Computed values

SiHCl2 adsorbed on Si-terminated tetragonal WSi2(112) precovered with 12.9 O per nm², 1.24 nm² cell | RPBE//rev-vdW-DF2 (remark: the same calculation in rev-vdW-DF2 missed its lab check on clean surfaces; the surface itself rearranges; may include a further rebuilding of the surface) | formation energy (against HCl(g), SiH4(g) and H2(g)): -0.90 eV